First-principles data

α-bismuth triborate, -2.4% uniaxial strain along [001]
functional: r²SCAN
energy relative to the unstrained cell: 2.825 meV/atom
uniaxial stress, positive in tension: -3.361 GPa

ordered Ge<sub>0.625</sub>Si<sub>0.375</sub> (space group R3m, No. 160)
functional: GFN1-xTB (tight binding)
volume: 23.5 Å³/atom